Relaxed structures from a DFT study of these cases:
- an N vacancy with added H near the interface of Si3N4 on the polar faces of Al0.25Ga0.75N
- an N vacancy near the interface of Si3N4 on the polar faces of Al0.25Ga0.75N

They can include metastable forms and reference structures, such as a clean host or a free molecule. Learned potentials proposed many of the starting structures, and made any amorphous part.

A periodic cell (Al20Ga55H22N145Si50, charge +4), relaxed in r2SCAN:
292
Lattice="11.4786 0 0 -0.4415 11.4701 0 -0.3003 -0.2072 23.7841" pbc="T T T"
H 7.24 10.307 0.028
N 10.19 1.2 0.47
N 0.033 6.63 0.555
N 9.169 4.404 0.684
N 6.984 1.984 0.787
N 3.825 2.716 0.829
N 0.745 3.518 0.835
N 6.086 5.031 0.766
N 2.119 8.899 0.823
N 10.551 9.671 0.834
N 4.297 11.084 0.772
N 5.24 8.048 0.913
N 1.628 0.418 0.953
N 3.095 5.803 0.961
N 8.301 7.371 0.955
N 7.454 10.422 1.011
Ga 8.739 2.491 1.208
Al 0.394 1.679 1.336
Ga 1.791 7.053 1.339
Ga 10.137 7.849 1.329
Al 9.236 10.975 1.28
Ga 6.519 0.283 1.399
Ga 3.355 0.897 1.414
Ga 5.676 3.19 1.37
Ga 2.569 4.089 1.436
Ga 10.949 4.862 1.374
Ga 7.826 5.56 1.429
Al 4.761 6.271 1.425
Al 0.836 10.188 1.385
Ga 6.974 8.639 1.538
Ga 3.891 9.338 1.471
N 8.78 2.512 3.242
N 9.215 10.948 3.219
N 0.347 1.754 3.266
N 5.648 3.32 3.343
N 10.96 4.835 3.3
N 0.851 10.078 3.313
N 6.513 0.213 3.361
N 3.482 0.956 3.375
N 2.566 4.055 3.397
N 7.815 5.542 3.39
N 4.818 6.334 3.361
N 1.735 7.119 3.363
N 10.084 7.842 3.368
N 3.88 9.328 3.408
N 6.936 8.619 3.481
Ga 1.679 0.452 3.884
Ga 10.09 1.253 3.919
Ga 6.985 2.021 3.894
Ga 0.805 3.508 3.943
Ga 9.206 4.267 3.912
Al 6.056 5.047 3.939
Al 3.038 5.825 3.884
Ga -0.001 6.572 3.924
Ga 8.283 7.331 3.919
Ga 10.543 9.697 3.872
Ga 7.447 10.466 3.928
Ga 3.891 2.752 3.959
Al 5.179 8.081 3.98
Al 2.127 8.864 3.973
Ga 4.332 11.149 4.008
N 6.067 5.036 5.837
N 2.988 5.847 5.836
N 1.681 0.459 5.881
N 10.095 1.224 5.889
N 6.979 1.974 5.89
N 3.877 2.75 5.916
N 0.768 3.544 5.914
N 9.261 4.281 5.882
N -0.024 6.541 5.94
N 5.146 8.135 5.873
N 2.141 8.86 5.89
N 10.527 9.67 5.887
N 7.416 10.497 5.9
N 4.36 11.135 5.977
N 8.301 7.36 6.077
Ga 10.144 7.863 6.115
Ga 7.833 5.431 6.409
Ga 6.866 8.749 6.409
Al 6.526 0.245 6.507
Ga 3.441 0.968 6.534
Ga 0.383 1.74 6.536
Ga 8.755 2.48 6.49
Ga 5.64 3.245 6.506
Ga 2.561 4.052 6.494
Al 10.979 4.779 6.51
Ga 4.752 6.322 6.49
Al 1.736 7.105 6.469
Al 3.86 9.387 6.504
Ga 0.836 10.16 6.537
Ga 9.197 10.936 6.531
Ga 8.225 7.359 8.287
N 6.537 0.23 8.428
N 8.756 2.518 8.448
N 10.986 4.801 8.42
N 7.809 5.524 8.398
N 1.729 7.113 8.371
N 6.899 8.675 8.419
N 3.904 9.344 8.405
N 3.42 1.009 8.51
N 0.414 1.708 8.522
N 5.622 3.292 8.477
N 2.606 4.018 8.471
N 4.828 6.332 8.467
N 0.829 10.195 8.526
N 9.208 10.928 8.494
N 10.002 7.893 8.85
Ga 9.201 4.315 9.011
Al 6.084 5.032 9.015
Ga 0.031 6.557 9.022
Al 5.192 8.107 9.005
Ga 4.305 11.152 9.045
Al 1.726 0.474 9.149
Ga 10.089 1.26 9.097
Ga 6.975 2.017 9.067
Al 3.891 2.763 9.078
Ga 0.851 3.511 9.123
Ga 3.03 5.81 9.069
Ga 2.148 8.876 9.108
Ga 7.429 10.442 9.062
Ga 10.568 9.799 9.236
H 9.751 7.653 9.815
N 9.197 4.343 10.945
N 6.104 5.005 10.919
N 5.199 8.107 10.906
N 10.08 1.304 11.044
N 7.05 2.01 11.05
N 3.894 2.779 10.983
N 2.991 5.839 11.021
N 0.033 6.651 10.963
N 7.473 10.436 11.038
N 4.277 11.063 10.995
N 1.71 0.49 11.077
N 0.815 3.515 11.127
N 2.172 8.819 11.082
N 10.596 9.845 11.254
Ga 6.455 0.232 11.592
Al 8.808 2.563 11.577
Ga 5.631 3.19 11.647
Ga 10.986 4.874 11.561
Ga 4.777 6.279 11.569
Al 3.896 9.303 11.615
Ga 3.489 0.996 11.709
Al 0.363 1.724 11.656
Ga 7.744 5.29 11.733
Al 1.752 7.061 11.695
Ga 6.733 8.866 11.692
Ga 2.603 4.058 11.797
Ga 10.608 8.083 11.846
Ga 9.145 11.084 11.846
Ga 1.052 10.22 11.92
H 0.229 1.476 13.221
H 3.72 1.12 13.279
N 6.124 0.003 13.415
N 8.96 2.963 13.374
N 5.045 6.078 13.44
N 7.002 8.218 13.386
N 10.839 5.194 13.473
N 8.146 5.781 13.472
N 1.397 7.183 13.54
N 10.036 7.807 13.544
N 4.082 8.687 13.542
N 5.575 3.132 13.709
N 2.946 4.291 13.656
N 9.05 0.001 13.812
N 1.608 9.857 13.814
H 6.545 3.372 13.945
H 0.021 4.506 13.902
Si 9.215 4.559 13.967
Si 8.427 7.428 14.016
H 4.296 9.608 13.964
Si 5.48 7.58 14.061
Si 4.55 4.637 14.226
Si -0.16 6.797 14.193
H 0.461 2.627 14.327
Si 2.405 8.362 14.338
H 9.356 10.994 14.39
Si 5.602 1.331 14.467
Si 6.979 11.208 14.507
Si 8.854 1.746 14.582
N 0.555 3.393 15.003
N 7.272 1.402 15.133
Si 2.179 3.896 15.137
Si 0.908 10.616 15.12
N 1.53 0.815 15.37
N 10.678 10.645 15.522
N 9.213 4.321 15.619
N 3.391 2.738 15.691
N 5.707 7.657 15.744
N 8.474 7.855 15.699
N 4.666 0.455 15.76
N 10.108 1.839 15.766
N 6.602 10.17 15.771
N 4.719 4.838 15.939
N -0.373 6.777 15.898
N 2.824 8.043 15.995
Si 3.028 1.183 16.146
Si 10.634 3.451 16.06
Si -0.093 0.802 16.151
N 1.954 5.259 16.243
H 9.039 5.095 16.251
Si 7.049 8.592 16.314
N 1.29 10.008 16.738
Si 4.55 3.346 16.849
Si 9.809 7.581 16.775
Si 4.383 7.926 16.756
Si 5.278 10.862 16.792
H 6.452 2.084 16.948
Si 0.515 5.735 17.047
Si 3.449 5.397 17.059
Si -0.362 10.19 17.154
N 4.253 9.571 17.376
N 11.088 4.205 17.489
Si 2.515 9.166 17.47
N 5.702 2.364 17.583
H 6.815 6.037 17.697
N 2.594 1.36 17.783
N 10.298 8.913 17.794
N -0.14 0.308 17.858
N 9.397 6.423 17.945
N 4.065 6.703 17.949
N 6.854 0.116 18.027
N 3.493 4.004 18.046
N 7.09 8.764 18.011
H 2.051 0.618 18.2
N 0.608 6.748 18.457
H 8.721 2.142 18.566
Si 7.925 5.984 18.663
Si 7.376 10.361 18.746
Si 2.674 2.735 18.798
Si 10.063 3.879 18.936
Si 5.911 1.274 19.021
N 9.651 2.2 18.973
N 8.361 4.422 19.207
Si 10.566 6.508 19.242
N 2.11 8.85 19.191
Si 10.364 0.679 19.281
N 8.983 10.668 19.358
Si 10.11 9.294 19.508
Si 6.503 8.12 19.584
Si 4.28 6.276 19.687
N 4.98 -0.074 19.809
N 1.304 3.03 19.827
Si 1.611 7.27 19.811
N 10.934 4.977 19.948
N 3.828 2.295 19.964
N 5.428 4.9 20.02
N 2.57 5.861 20.132
N 7.498 6.858 20.11
N 4.893 7.923 20.125
N 6.408 2.47 20.238
N 9.894 7.769 20.178
N 6.645 9.749 20.179
Si 7.113 4.039 20.301
N 2.142 0.321 20.355
Si 1.718 10.067 20.438
Si 1.136 4.656 20.48
N -0.026 9.887 20.453
Si 3.775 0.737 20.647
Si 4.899 3.366 20.614
Si 4.781 9.73 20.663
Si 1.128 1.594 20.907
N 10.988 0.934 20.995
H -0.387 10.698 20.973
Si 8.69 7.374 21.335
N 0.705 7.373 21.424
H 0.166 8.239 21.381
N 3.135 9.876 21.532
Si 7.26 10.091 21.78
N 8.365 0.281 22.008
N 7.344 4.324 22.04
N 0.779 4.833 22.195
N 9.544 6.032 22.229
N 8.202 8.741 22.202
H 7.551 0.842 22.288
N 4.069 0.944 22.327
N 4.503 3.651 22.268
N 5.53 10.143 22.269
Si 9.802 1.257 22.355
N 1.663 2.292 22.397
N 10.102 3.037 22.377
H 5.463 6.153 22.398
Si -0.167 6.243 22.496
Si 8.953 4.405 22.683
Si 5.759 4.759 22.785
Si 4.046 10.829 22.801
Si 3.417 2.414 22.887
Si 0.366 3.348 22.89
H 1.897 8.677 23.584
H 10.187 9.419 23.593
H 7.953 7.335 23.724
H 4.983 7.909 23.675

A periodic cell (Al20Ga55H22N145Si50, charge +4), relaxed in r2SCAN:
292
Lattice="11.4786 0 0 -0.4415 11.4701 0 -0.3003 -0.2072 23.7841" pbc="T T T"
H 7.269 10.299 0.033
N 10.194 1.198 0.479
N 0.04 6.632 0.548
N 9.173 4.407 0.689
N 6.989 1.982 0.792
N 3.833 2.715 0.838
N 0.748 3.521 0.844
N 6.091 5.028 0.773
N 2.126 8.899 0.841
N 10.56 9.678 0.829
N 4.305 11.08 0.781
N 8.304 7.371 0.938
N 5.248 8.045 0.923
N 1.635 0.419 0.955
N 3.1 5.806 0.963
N 7.465 10.418 1.017
Ga 8.74 2.498 1.234
Ga 10.139 7.857 1.334
Al 9.247 10.968 1.308
Ga 6.535 0.278 1.416
Ga 3.36 0.895 1.431
Al 0.403 1.68 1.351
Ga 5.686 3.19 1.391
Ga 10.952 4.872 1.396
Ga 7.834 5.571 1.449
Al 4.765 6.272 1.444
Ga 1.791 7.053 1.367
Al 0.839 10.188 1.405
Ga 2.577 4.095 1.451
Ga 3.9 9.331 1.49
Ga 6.987 8.631 1.557
N 9.226 10.942 3.237
N 0.355 1.76 3.273
N 8.788 2.518 3.255
N 10.965 4.85 3.316
N 10.098 7.845 3.316
N 0.858 10.08 3.325
N 6.525 0.211 3.374
N 3.49 0.958 3.385
N 5.659 3.325 3.359
N 2.573 4.058 3.407
N 7.826 5.553 3.391
N 4.824 6.334 3.377
N 1.733 7.118 3.377
N 3.894 9.325 3.424
N 6.952 8.615 3.483
Ga 1.683 0.451 3.893
Ga 10.097 1.249 3.927
Ga 6.995 2.02 3.909
Ga 9.208 4.283 3.931
Al 3.039 5.831 3.9
Ga 10.548 9.66 3.91
Ga 7.456 10.45 3.947
Ga 3.899 2.756 3.97
Ga 0.805 3.521 3.951
Al 6.078 5.058 3.958
Ga -0.027 6.609 3.974
Ga 8.333 7.345 3.977
Al 5.205 8.082 3.999
Al 2.134 8.862 3.983
Ga 4.341 11.148 4.018
N 2.997 5.85 5.848
N 1.692 0.47 5.886
N 10.098 1.235 5.896
N 6.986 1.97 5.901
N 3.89 2.757 5.927
N 0.772 3.553 5.922
N 9.257 4.299 5.904
N 6.093 5.045 5.862
N 5.177 8.136 5.898
N 2.158 8.861 5.9
N 10.538 9.666 5.887
N 7.421 10.475 5.925
N -0.027 6.562 5.953
N 8.332 7.366 5.991
N 4.366 11.137 5.986
Ga 7.86 5.513 6.431
Ga 6.938 8.686 6.431
Al 6.537 0.233 6.506
Ga 3.449 0.972 6.534
Ga 0.389 1.747 6.532
Ga 8.759 2.498 6.489
Ga 5.658 3.255 6.508
Ga 2.566 4.056 6.495
Al 10.985 4.803 6.509
Ga 4.763 6.324 6.495
Al 1.728 7.103 6.472
Ga 10.158 7.891 6.476
Al 3.88 9.383 6.504
Ga 0.839 10.164 6.522
Ga 9.213 10.932 6.516
N 6.533 0.229 8.431
N 10.987 4.805 8.429
N 7.82 5.552 8.442
N 1.723 7.108 8.381
N 3.917 9.342 8.411
N 3.422 1.011 8.517
N 0.42 1.712 8.525
N 8.755 2.519 8.453
N 5.627 3.295 8.487
N 2.607 4.018 8.476
N 4.825 6.329 8.479
N 10.101 7.922 8.519
N 6.934 8.645 8.467
N 0.843 10.203 8.523
N 9.21 10.93 8.49
Ga 8.303 7.367 8.562
Ga 9.207 4.313 9.003
Al 6.086 5.037 9.014
Ga -0.026 6.601 9.001
Al 5.2 8.099 9.001
Ga 7.43 10.441 9.034
Ga 4.302 11.151 9.033
Al 1.723 0.471 9.141
Ga 10.095 1.258 9.073
Ga 6.976 2.015 9.059
Al 3.89 2.765 9.071
Ga 0.847 3.522 9.11
Ga 3.017 5.816 9.06
Ga 2.148 8.871 9.084
Ga 10.561 9.73 9.152
N 9.188 4.341 10.949
N 6.096 5.006 10.927
N 0.007 6.65 10.946
N 5.19 8.102 10.909
N 10.079 1.315 11.029
N 3.886 2.776 10.987
N 2.976 5.838 11.022
N 7.45 10.439 11.018
N 4.264 11.061 10.994
N 1.707 0.487 11.093
N 7.044 2.007 11.054
N 0.807 3.513 11.129
N 2.163 8.816 11.077
N 10.574 9.828 11.206
Ga 10.977 4.872 11.537
Ga 6.444 0.23 11.575
Al 0.356 1.726 11.648
Al 8.801 2.565 11.565
Ga 5.627 3.195 11.636
Ga 4.761 6.277 11.56
Al 3.887 9.298 11.601
Ga 3.492 0.993 11.688
Ga 7.739 5.292 11.727
Al 1.729 7.062 11.674
Ga 10.52 8.052 11.741
Ga 6.724 8.866 11.674
Ga 9.131 11.083 11.739
Ga 2.59 4.06 11.784
Ga 1.023 10.195 11.873
H 0.213 1.469 13.219
H 3.822 1.148 13.293
N 6.089 -0.03 13.398
N 8.945 2.983 13.367
N 5.036 6.075 13.438
N 7.007 8.229 13.376
N 10.834 5.204 13.465
N 8.153 5.804 13.47
N 1.411 7.161 13.536
N 10.047 7.842 13.509
N 4.088 8.675 13.541
N 8.99 0.059 13.748
N 5.545 3.133 13.696
N 2.926 4.281 13.651
N 1.616 9.827 13.815
H 0.018 4.52 13.884
H 6.513 3.356 13.954
Si 9.213 4.574 13.957
Si 8.44 7.449 13.994
Si 5.493 7.573 14.047
H 4.299 9.601 13.955
Si 4.531 4.632 14.209
Si -0.157 6.81 14.164
H 9.336 11.104 14.227
H 0.43 2.612 14.303
Si 2.427 8.326 14.325
Si 5.505 1.309 14.41
Si 6.937 11.223 14.49
Si 8.789 1.777 14.568
N 0.532 3.359 15.003
N 7.209 1.411 15.101
Si 2.156 3.884 15.125
Si 0.984 10.573 15.137
H 9.969 9.938 15.315
N 1.467 0.765 15.415
N 9.196 4.308 15.608
N 10.721 10.567 15.58
N 3.348 2.708 15.684
N 5.74 7.643 15.734
N 8.516 7.932 15.681
N 4.622 0.42 15.756
N 10.065 1.806 15.762
N 6.604 10.181 15.765
N 4.691 4.815 15.927
N -0.375 6.788 15.881
Si 10.612 3.434 16.05
N 2.843 8.028 15.992
Si -0.132 0.809 16.192
Si 3.002 1.161 16.17
N 1.937 5.245 16.234
H 9.021 5.07 16.254
Si 7.058 8.607 16.309
Si 4.411 7.896 16.744
Si 4.521 3.325 16.835
Si 9.822 7.58 16.778
N 1.362 10.02 16.769
Si 5.274 10.858 16.79
H 6.419 2.064 16.926
Si 0.503 5.728 17.036
Si 3.433 5.384 17.051
Si -0.233 10.191 17.311
N 4.288 9.539 17.381
N 11.069 4.195 17.475
Si 2.569 9.127 17.492
N 5.673 2.342 17.566
H 6.818 6.035 17.686
N 2.583 1.353 17.799
N 10.326 8.923 17.801
N -0.129 0.318 17.878
N 9.395 6.429 17.939
N 4.065 6.688 17.941
N 6.845 0.116 18.022
N 3.474 3.993 18.035
N 7.106 8.765 18.007
H 2.148 0.587 18.289
N 0.604 6.743 18.445
H 8.688 2.137 18.636
Si 7.922 5.98 18.66
Si 7.365 10.363 18.747
Si 2.669 2.733 18.81
Si 10.057 3.873 18.932
Si 5.893 1.273 19.016
N 9.648 2.193 18.963
N 8.359 4.418 19.2
Si 10.568 6.5 19.242
N 2.115 8.837 19.193
Si 10.35 0.683 19.322
N 8.976 10.669 19.355
Si 10.087 9.286 19.527
Si 6.504 8.119 19.585
Si 4.283 6.265 19.687
N 4.969 -0.081 19.801
N 1.299 3.02 19.833
Si 1.607 7.255 19.812
N 10.935 4.968 19.936
N 3.832 2.286 19.962
N 5.426 4.891 20.008
N 2.569 5.85 20.123
N 7.497 6.852 20.104
N 4.892 7.917 20.116
N 6.409 2.467 20.224
N 9.889 7.758 20.175
N 6.64 9.748 20.177
Si 7.113 4.037 20.304
N 2.142 0.313 20.363
N -0.026 9.892 20.42
Si 1.131 4.645 20.487
Si 1.727 10.057 20.45
Si 4.9 3.362 20.617
Si 3.777 0.732 20.659
Si 4.78 9.726 20.668
Si 1.129 1.589 20.924
H -0.381 10.705 20.947
N 10.989 0.923 21.009
Si 8.688 7.361 21.341
N 0.702 7.364 21.412
H 0.157 8.224 21.372
N 3.137 9.869 21.537
Si 7.258 10.092 21.784
N 8.365 0.281 22.01
N 7.346 4.318 22.038
N 0.776 4.828 22.193
N 9.547 6.024 22.222
N 8.208 8.744 22.179
H 7.554 0.835 22.314
N 4.073 0.939 22.332
N 4.507 3.644 22.268
N 5.528 10.141 22.264
Si 9.799 1.253 22.393
N 1.668 2.291 22.403
N 10.106 3.031 22.38
H 5.467 6.141 22.393
Si -0.164 6.238 22.512
Si 8.955 4.399 22.695
Si 5.763 4.752 22.802
Si 4.05 10.825 22.819
Si 3.424 2.411 22.903
Si 0.368 3.346 22.905
H 1.903 8.673 23.603
H 10.204 9.442 23.588
H 7.941 7.323 23.711
H 4.988 7.9 23.686

A periodic cell (Al20Ga55H22N145Si50, charge +3, net moment 1 μB), relaxed in r2SCAN:
292
Lattice="11.4786 0 0 -0.4415 11.4701 0 -0.3003 -0.2072 23.7841" pbc="T T T"
H 7.262 10.327 0.016
N 10.19 1.202 0.473
N 0.033 6.631 0.54
N 9.173 4.406 0.678
N 6.986 1.983 0.783
N 3.829 2.718 0.827
N 0.742 3.522 0.836
N 6.087 5.029 0.76
N 2.125 8.903 0.832
N 10.557 9.682 0.815
N 4.302 11.081 0.772
N 1.633 0.421 0.944
N 8.293 7.371 0.913
N 5.239 8.047 0.895
N 7.462 10.426 1.002
N 3.076 5.8 1.058
Ga 8.739 2.494 1.236
Al 0.388 1.67 1.348
Ga 10.12 7.867 1.326
Al 9.242 10.971 1.307
Ga 6.533 0.281 1.42
Ga 3.36 0.884 1.428
Ga 5.69 3.187 1.395
Ga 10.937 4.87 1.401
Ga 7.843 5.571 1.442
Ga 1.712 7.109 1.399
Al 0.828 10.196 1.406
Ga 2.539 4.002 1.474
Al 4.84 6.289 1.456
Ga 6.99 8.642 1.538
Ga 3.903 9.342 1.491
N 9.224 10.935 3.232
N 0.356 1.758 3.266
N 8.787 2.518 3.251
N 10.959 4.848 3.315
N 10.099 7.842 3.291
N 0.856 10.072 3.319
N 6.525 0.206 3.371
N 3.487 0.958 3.376
N 5.658 3.324 3.354
N 2.575 4.072 3.397
N 7.817 5.551 3.368
N 4.802 6.325 3.358
N 1.74 7.103 3.365
N 6.943 8.61 3.449
N 3.894 9.321 3.417
Ga 1.681 0.446 3.909
Ga 10.092 1.242 3.935
Ga 6.997 2.012 3.923
Ga 10.541 9.65 3.929
Ga 3.91 2.748 3.985
Ga 0.788 3.516 3.965
Ga 9.192 4.286 3.952
Al 6.088 5.05 3.974
Al 3.036 5.828 3.962
Ga -0.051 6.608 3.996
Ga 8.328 7.344 3.975
Al 5.213 8.09 4.014
Al 2.138 8.867 3.994
Ga 7.452 10.435 3.967
Ga 4.343 11.149 4.029
N 1.692 0.459 5.886
N 10.095 1.23 5.891
N 6.984 1.959 5.899
N 3.892 2.754 5.924
N 0.775 3.546 5.916
N 9.246 4.307 5.911
N 6.107 5.05 5.865
N 2.994 5.846 5.863
N 8.335 7.362 5.922
N 5.195 8.128 5.899
N 2.163 8.85 5.895
N 10.532 9.646 5.891
N 7.419 10.45 5.929
N -0.035 6.566 5.952
N 4.365 11.13 5.982
Al 6.543 0.215 6.522
Ga 0.384 1.736 6.546
Ga 8.757 2.498 6.502
Ga 5.668 3.257 6.526
Ga 2.567 4.046 6.524
Al 10.982 4.8 6.516
Ga 7.874 5.567 6.499
Ga 4.773 6.322 6.521
Al 1.718 7.101 6.496
Ga 10.102 7.876 6.538
Ga 6.982 8.641 6.507
Al 3.892 9.369 6.518
Ga 0.831 10.148 6.539
Ga 9.209 10.921 6.532
Ga 3.45 0.964 6.554
N 6.537 0.215 8.432
N 10.996 4.788 8.418
N 1.723 7.098 8.387
N 3.924 9.328 8.412
N 3.423 1.003 8.521
N 0.419 1.7 8.522
N 8.755 2.505 8.451
N 5.633 3.287 8.489
N 2.613 4.006 8.483
N 7.832 5.571 8.469
N 4.824 6.316 8.479
N 10.089 7.908 8.523
N 6.957 8.616 8.487
N 0.846 10.191 8.522
N 9.212 10.921 8.492
Ga 9.209 4.303 9.007
Al 6.097 5.031 9.04
Ga -0.03 6.591 9.008
Al 5.212 8.087 9.021
Ga 10.091 1.244 9.095
Ga 6.978 1.999 9.082
Al 3.901 2.755 9.097
Ga 0.85 3.508 9.122
Ga 3.019 5.81 9.083
Ga 8.309 7.36 9.061
Ga 2.155 8.862 9.104
Ga 7.43 10.424 9.069
Ga 4.308 11.138 9.055
Al 1.721 0.457 9.159
Ga 10.562 9.718 9.174
N 9.198 4.331 10.941
N 6.129 5.01 10.939
N -0.035 6.641 10.948
N 5.221 8.078 10.913
N 10.069 1.304 11.043
N 3.907 2.769 10.999
N 2.957 5.841 11.032
N 7.442 10.397 11.038
N 4.264 11.048 10.999
N 1.686 0.451 11.09
N 7.043 1.977 11.058
N 0.822 3.491 11.128
N 2.183 8.804 11.076
N 10.54 9.752 11.225
Ga 10.982 4.848 11.509
Ga 7.85 5.583 11.548
Ga 10.095 7.9 11.487
Ga 6.96 8.615 11.54
Ga 6.456 0.169 11.59
Al 8.783 2.577 11.566
Ga 5.668 3.214 11.641
Ga 4.769 6.266 11.559
Al 3.929 9.277 11.602
Ga 3.479 0.972 11.708
Al 0.353 1.704 11.654
Al 1.678 7.076 11.667
Ga 2.607 4.052 11.786
Ga 9.12 11.057 11.758
Ga 0.97 10.128 11.864
H 0.216 1.496 13.229
H 3.731 1.126 13.287
N 6.091 0.005 13.418
N 8.948 2.962 13.368
N 10.811 5.217 13.438
N 8.151 5.809 13.429
N 5.023 6.103 13.447
N 6.983 8.264 13.404
N 1.415 7.152 13.542
N 10.008 7.845 13.485
N 4.064 8.703 13.545
N 5.571 3.145 13.716
N 2.948 4.287 13.653
N 9.02 0.01 13.79
H 10.214 8.8 13.801
N 1.556 9.819 13.807
H 6.542 3.383 13.949
H -0.005 4.534 13.875
Si 9.177 4.565 13.921
H 4.279 9.636 13.941
Si 8.337 7.403 14.03
Si 5.469 7.616 14.037
Si 4.551 4.652 14.214
Si -0.128 6.769 14.15
H 0.44 2.652 14.286
Si 2.401 8.355 14.323
Si 5.583 1.342 14.444
H 9.324 11.017 14.362
Si 6.954 11.208 14.487
Si 8.832 1.742 14.559
N 0.54 3.409 14.976
N 7.253 1.404 15.128
Si 2.172 3.897 15.118
Si 0.912 10.614 15.11
N 1.518 0.814 15.37
N 10.675 10.627 15.508
N 9.206 4.339 15.583
N 3.371 2.74 15.7
N 5.702 7.665 15.738
N 8.477 7.88 15.692
N 4.652 0.462 15.764
N 10.093 1.84 15.753
N 6.595 10.185 15.776
N 4.711 4.839 15.939
N -0.381 6.792 15.863
Si 10.616 3.459 16.026
N 2.816 8.046 15.996
Si -0.111 0.801 16.127
Si 3.018 1.183 16.146
H 9.035 5.113 16.213
N 1.947 5.257 16.238
Si 7.035 8.608 16.304
Si 4.38 7.928 16.746
N 1.292 10.022 16.741
Si 4.539 3.347 16.841
Si 9.808 7.584 16.763
Si 5.268 10.871 16.781
H 6.43 2.076 16.93
Si 3.443 5.397 17.05
Si 0.506 5.739 17.023
Si -0.36 10.192 17.148
N 4.252 9.574 17.378
N 11.069 4.21 17.466
Si 2.516 9.168 17.457
N 5.695 2.366 17.58
H 6.814 6.038 17.686
N -0.155 0.308 17.842
N 2.586 1.358 17.788
N 10.301 8.913 17.787
N 9.397 6.426 17.934
N 4.059 6.704 17.944
N 6.855 0.122 18.026
N 3.488 4.008 18.049
N 7.091 8.767 18.006
H 2.04 0.616 18.201
N 0.605 6.746 18.441
H 8.745 2.138 18.504
Si 7.925 5.986 18.651
Si 7.374 10.364 18.738
Si 2.667 2.737 18.793
Si 10.065 3.879 18.919
Si 5.917 1.277 19.011
N 9.647 2.201 18.971
N 8.362 4.426 19.201
Si 10.567 6.509 19.228
N 2.108 8.851 19.185
Si 10.361 0.68 19.272
N 8.981 10.667 19.356
Si 10.11 9.295 19.499
Si 6.502 8.125 19.575
Si 4.279 6.281 19.673
N 4.978 -0.063 19.806
N 1.294 3.031 19.823
Si 1.609 7.272 19.795
N 10.939 4.977 19.939
N 3.805 2.308 19.981
N 5.427 4.907 20.02
N 2.568 5.863 20.129
N 7.5 6.861 20.099
N 4.893 7.925 20.121
N 6.396 2.478 20.233
N 9.9 7.767 20.168
N 6.641 9.754 20.172
Si 7.112 4.041 20.293
N 2.141 0.321 20.36
N -0.027 9.888 20.447
Si 1.718 10.067 20.434
Si 1.139 4.657 20.471
Si 3.774 0.744 20.646
Si 4.891 3.375 20.608
Si 4.782 9.736 20.655
Si 1.125 1.595 20.905
N 10.986 0.936 20.992
H -0.389 10.699 20.966
Si 8.694 7.375 21.322
N 0.707 7.374 21.418
H 0.169 8.241 21.376
N 3.136 9.876 21.529
Si 7.262 10.093 21.772
N 8.365 0.284 22.008
N 7.35 4.322 22.034
N 0.795 4.839 22.2
N 9.55 6.029 22.217
N 8.208 8.745 22.18
H 7.557 0.833 22.326
N 4.074 0.943 22.327
N 4.497 3.66 22.27
N 5.531 10.143 22.262
Si 9.804 1.254 22.363
N 1.664 2.296 22.395
N 10.113 3.04 22.376
H 5.467 6.147 22.397
Si -0.167 6.248 22.491
Si 8.959 4.406 22.685
Si 5.772 4.752 22.782
Si 4.05 10.827 22.803
Si 3.42 2.409 22.884
Si 0.365 3.348 22.889
H 1.893 8.679 23.593
H 10.198 9.451 23.574
H 7.937 7.328 23.686
H 4.985 7.917 23.659
